With vdW-DF3-opt1, we obtain for SrCaAuZn3 in Cm (remark: doubtful: it includes the strain energy of another functional's geometry) an alloy formation enthalpy from the Cm parent compounds Ca₂AuZn₃ and Sr₂AuZn₃ of 9.050 meV atom⁻¹.